Task: estimate the r2SCAN+U result for Zn3Mn5O8 in P1 (remark: with a line 91% as strong at 391 cm⁻¹).
Answer: strongest IR peak wavenumber 372 cm⁻¹

Task: estimate the r2SCAN+U result for Cu2AlRhO4 in P-3m1 (remark: with a line 93% as strong at 581 cm⁻¹).
Answer: strongest IR peak wavenumber 440 cm⁻¹

Q: What does r2SCAN+U give for Cu3CdO4 in Pm-3n (remark: with a line 93% as strong at 382 cm⁻¹)?
A: The strongest IR peak wavenumber is 511 cm⁻¹.

Task: estimate the r2SCAN+U result for Cu3Ta7O19 in P63/mcm (remark: with a line 96% as strong at 266 cm⁻¹).
Answer: strongest IR peak wavenumber 457 cm⁻¹

Task: estimate the r2SCAN+U result for Mn2Ga3CrO8 in R-3m (remark: with a line 97% as strong at 449 cm⁻¹).
Answer: strongest IR peak wavenumber 371 cm⁻¹

Task: estimate the r2SCAN+U result for Cu3HfO4 in C2/m.
Answer: strongest IR peak wavenumber 350 cm⁻¹, integrated intensity of the strongest infrared band 1839 km/mol per formula unit, total integrated infrared absorption intensity per unit volume 43.78 km/mol per Å³, strongest IR peak intensity normalized to the sum of all IR intensities 40 % and highest zone-centre vibrational wavenumber excluding the longitudinal-optical (LO) shift 735 cm⁻¹

Task: estimate the r2SCAN+U result for Cu3Ga2VO6 in C2/m (remark: with a line 94% as strong at 431 cm⁻¹).
Answer: strongest IR peak wavenumber 624 cm⁻¹